DFT results

A neutral cadmium self-interstitial in AsCd₂MgP (space group P3m1, #156) (30-atom cell, μ_i = μ_i(pure element)) was studied in WC (remark: doubtful: it includes the strain energy of another functional's geometry), where its formation energy equals 2.48 eV.